Calculated properties

La2OS2 in #166 | r2SCAN+rVV10 | magnetic moment 0.00 μB/atom
stillwellite-type BaBAsO5 | HSE | magnetic moment 0.00 μB/atom
LiTi2N3 in P-3m1 | r²SCAN | magnetic moment 0.00 μB/atom
Zn3Se2S in Imm2 | r2SCAN+rVV10 | magnetic moment 0.00 μB/atom